With LDA (VWN), we obtain for Nb-site Re in δ′-NbN (1-in-18 replacement) a DOS near E<sub>F</sub> (about ±0.4 eV) of 0.207 states/eV per atom.
Calculations on a neutral Pt-on-Si antisite defect (5-fold site) in La<sub>2</sub>Pt<sub>4</sub>GeSi<sub>3</sub> in P-4m2 (30 atoms per supercell) with optB88-vdW yield a DOS near E<sub>F</sub> (about ±0.4 eV) of 0.473 states/eV per atom.
Calculations on Nb-site Ti in NbV<sub>2</sub> in Fd-3m (1-in-8 replacement) with DFT (PBEsol) yield a DOS near E<sub>F</sub> (about ±0.4 eV) of 1.329 states/eV per atom.
Calculations on a neutral vanadium-on-Zn antisite defect in ZnVAlO<sub>4</sub> in Imma (28 atoms per supercell) with SOGGA yield a DOS near E<sub>F</sub> (about ±0.4 eV) of 0.452 states/eV per atom, a spin polarisation in the vicinity of the Fermi level of 54.19 %, a total spin magnetic moment of the cell of 9.02 μB and a highest spin moment of any atom of 1.953 μB.
With r2SCAN meta-GGA, we obtain for C substituting for O in MgY3O in C2/m (1 in 7) a DOS near E<sub>F</sub> (about ±0.4 eV) of 0.639 states/eV per atom.
With DFT (PBEsol), we obtain for Bi-site Sn in Ba<sub>2</sub>In<sub>2</sub>Bi<sub>2</sub>P in C2/m (1-in-8 replacement) a DOS near E<sub>F</sub> (about ±0.4 eV) of 0.311 states/eV per atom.
With r2SCAN meta-GGA, we obtain for TaRuCoAl in F-43m a DOS near E<sub>F</sub> (about ±0.4 eV) of 0.344 states/eV per atom, a spin polarisation in the vicinity of the Fermi level of 96.71 % and a highest spin moment of any atom of 1.165 μB.
With DFT-LDA, we obtain for Ta4ReMo2Ir in Pmmm a DOS near E<sub>F</sub> (about ±0.4 eV) of 0.469 states/eV per atom.
Calculations on a neutral Cu-on-Ni antisite defect (site 2 of 4) in RhNi<sub>4</sub>CuAl<sub>6</sub> in Amm2 (24 atoms per supercell) with r2SCAN meta-GGA yield a DOS near E<sub>F</sub> (about ±0.4 eV) of 0.359 states/eV per atom.
With DFT (PBEsol), we obtain for a neutral missing Pt atom in TiTa<sub>5</sub>Pt<sub>2</sub> in P-4m2 (32 atoms per supercell) a DOS near E<sub>F</sub> (about ±0.4 eV) of 0.820 states/eV per atom.
Calculations on a neutral Ca vacancy in Ca4GaSb in P4/mmm (24-atom cell) with SG4 yield a DOS near E<sub>F</sub> (about ±0.4 eV) of 0.590 states/eV per atom.
With r2SCAN meta-GGA, we obtain for Mg<sub>2</sub>La<sub>3</sub>Ag in P4/mmm a DOS near E<sub>F</sub> (about ±0.4 eV) of 0.989 states/eV per atom.
With HSE03, we obtain for Zr<sub>3</sub>Pt<sub>4</sub> in R-3 a DOS near E<sub>F</sub> (about ±0.4 eV) of 0.489 states/eV per atom.
Calculations on CoNi<sub>4</sub>Cu<sub>2</sub> in C2/m with DFT (PBEsol) yield a DOS near E<sub>F</sub> (about ±0.4 eV) of 1.198 states/eV per atom, a spin polarisation in the vicinity of the Fermi level of -56.79 %, a highest spin moment of any atom of 1.710 μB and an excess enthalpy over a mechanical mixture of C2/m Co<sub>5</sub>Cu<sub>2</sub> and C2/m Ni<sub>5</sub>Cu<sub>2</sub> of -4.180 meV/atom.
Calculations on Al-site Zn in ordered ZrIn<sub>0.5</sub>Al<sub>0.5</sub> in P4/mmm (1-in-8 replacement) with r2SCAN meta-GGA yield a DOS near E<sub>F</sub> (about ±0.4 eV) of 0.635 states/eV per atom.
With DFT (PBEsol), we obtain for Ta<sub>4</sub>V<sub>3</sub>Rh in P4/mmm a DOS near E<sub>F</sub> (about ±0.4 eV) of 1.087 states/eV per atom.
With r2SCAN+D3(BJ), we obtain for a two-dimensional crystal of TaWS<sub>3</sub>Te a DOS near E<sub>F</sub> (about ±0.4 eV) of 0.472 states/eV per atom.
With AM05, we obtain for a neutral Au-on-Sc antisite defect (14-fold site) in Sc<sub>4</sub>AuAg<sub>2</sub>In in R-3m (32 atoms per supercell) a DOS near E<sub>F</sub> (about ±0.4 eV) of 0.781 states/eV per atom.
Calculations on a neutral Y vacancy (5-fold site) in Y2FeC2 in C2/m (30-atom cell) with HSE12 yield a DOS near E<sub>F</sub> (about ±0.4 eV) of 0.186 states/eV per atom, a spin polarisation in the vicinity of the Fermi level of 17.37 %, a total spin magnetic moment of the cell of 12.99 μB and a highest spin moment of any atom of 2.667 μB.
With r2SCAN meta-GGA, we obtain for Fe3CoSn4 in Im-3m (remark: not the ground state) a DOS near E<sub>F</sub> (about ±0.4 eV) of 0.907 states/eV per atom, a spin polarisation in the vicinity of the Fermi level of -61.55 % and a highest spin moment of any atom of 1.830 μB.
Calculations on Y8CoAu2 in C2/m with DFT (PBEsol) yield a DOS near E<sub>F</sub> (about ±0.4 eV) of 0.925 states/eV per atom.
Calculations on Zr<sub>2</sub>NbPt<sub>9</sub> in P4/mmm with HSE12s (remark: doubtful: the average over energy may be far from the value at the Fermi level itself, and can even change the other way) yield a DOS near E<sub>F</sub> (about ±0.4 eV) of 0.500 states/eV per atom.
With DFT-LDA, we obtain for Ti<sub>2</sub>WAl in Fm-3m (remark: doubtful: the average over energy may be far from the value at the Fermi level itself, and can even change the other way) a DOS near E<sub>F</sub> (about ±0.4 eV) of 0.694 states/eV per atom.
With rev-vdW-DF2, we obtain for Ru-site Au in RuNi<sub>3</sub>Al<sub>4</sub> in Cmmm (1-in-4 replacement) a DOS near E<sub>F</sub> (about ±0.4 eV) of 0.456 states/eV per atom.